Computed values

Task: estimate the r2SCAN meta-GGA result for YMn2Ir4Si2 [I4/mmm].
Answer: maximum magnetic moment on an individual atom 3.74 Bohr magnetons, μ_0M_s 0.00 T, magnitude of the spin polarization at the Fermi level 0.0 % and energy of the lowest non-ferromagnetic order relative to the ferromagnetic state -117 meV per magnetic atom

Q: What does r2SCAN meta-GGA give for rhombohedral Al₃Rh₃Ni [R3̄, No. 148]?
A: The E_form is -0.95 eV/atom.

Task: estimate the r2SCAN meta-GGA result for InGa2AlSb4 [I-4].
Answer: net magnetization 0.00 Bohr magnetons per atom

Task: estimate the HSE06 hybrid DFT result for tetragonal RaCl₂ [P4/nmm, No. 129].
Answer: calculated energy gap 5.58 eV

Q: What does r2SCAN meta-GGA give for orthorhombic Co₂LuB₆ [Immm, No. 71]?
A: The E_form is -0.44 eV/atom.

Task: estimate the DFT (PBE) result for orthorhombic FeHfSb [Pnma, No. 62].
Answer: maximum magnetic moment on an individual atom 1.32 Bohr magnetons, μ_0M_s 0.00 T, magnitude of the spin polarization at the Fermi level 0.0 % and energy of the lowest non-ferromagnetic order relative to the ferromagnetic state -26 meV per magnetic atom

Q: What does r²SCAN+U give for Na3CoF6 [P21/c] (no spin)?
A: The density is 3.45 g/cm^3.

Q: What does r²SCAN+U give for orthorhombic FeCdF₄ [Cmmm, No. 65]?
A: The net magnetization is 0.00 Bohr magnetons per atom.

Q: What does r2SCAN meta-GGA give for tetragonal TlPt₄Cs₅ [P4̄2m, No. 111]?
A: The net magnetization is 0.00 Bohr magnetons per atom.

Q: What does r²SCAN+rVV10 give for monoclinic Fe₂AgCsTe₄ [P2, No. 3]?
A: The net magnetization is 0.00 Bohr magnetons per atom.

Q: What does r2SCAN meta-GGA give for hexagonal GaRh₃Sr₂ [P6₃/mmc, No. 194]?
A: The E_form is -0.43 eV/atom.

Task: estimate the r²SCAN+rVV10 result for monoclinic Bi₂Au₂AgK₃ [C2/m, No. 12].
Answer: density 5.68 g/cm^3, decomposition energy (negative if stable) 69 meV/atom and E_coh per atom 2.65 eV/atom

Q: What does r²SCAN+U give for orthorhombic Ti₂ScKO₆ [Pmc2₁, No. 26]?
A: The net magnetization is 0.00 Bohr magnetons per atom.

Task: estimate the DD-r²SCANH with spin-orbit coupling result for tetragonal MoBe₂ZnN₄ [I4̄, No. 82].
Answer: difference between the lowest direct and fundamental band gaps (E_dir − Eg) in DD-r2SCANH 0.00 eV

Q: What does r2SCAN meta-GGA give for Na2S [C2/c]?
A: The net magnetization is 0.00 Bohr magnetons per atom.

Q: What does r2SCAN meta-GGA give for GdB3O6 [C2/c] (remark: the magnetic order is undecided)?
A: The net magnetization is 0.70 Bohr magnetons per atom.

Task: estimate the r²SCAN+rVV10 result for NaMn3O6 [Cmcm].
Answer: maximum magnetic moment on an individual atom 3.18 Bohr magnetons, μ_0M_s 0.00 T and energy of the lowest non-ferromagnetic order relative to the ferromagnetic state -36 meV per magnetic atom

Q: What does r²SCAN+rVV10 give for CsAu4Sb2 [R-3m]?
A: The density is 10.50 g/cm^3, the E_coh per atom is 3.27 eV/atom and the DOS at the Fermi level is 0.263 per eV per atom.

Task: estimate the r²SCANh result for BaAl4S7 [Fmm2].
Answer: E_form -1.55 eV/atom

Q: What does DFT (PBE) give for AgCu3SiS4 [P-43m]?
A: The E_form is -0.21 eV/atom.

Q: What does DFT (PBEsol) give for PdRhO4 [Cmmm]?
A: The density is 7.23 g/cm^3 and the DOS at the Fermi level is 0.67 per eV per atom.

Task: estimate the r²SCAN+rVV10 result for monoclinic Au₃Tl₄Te₄ [P2/m, No. 10].
Answer: density 9.50 g/cm^3, E_coh per atom 2.99 eV/atom and DOS at the Fermi level 0.304 per eV per atom

Task: estimate the r2SCAN meta-GGA result for orthorhombic Sn₆Mo₂Sc [C222, No. 21].
Answer: volume 20.6 A^3/atom

Q: What does HSE06 under pressure (with r²SCAN's cells and pressures) give for orthorhombic BeBa₂As₂ [Cmce, No. 64]?
A: The volume deformation potential aV of the HSE06 gap is 1.44 eV and the change in the lowest direct HSE06 energy gap per unit volumetric strain is 2.35 eV.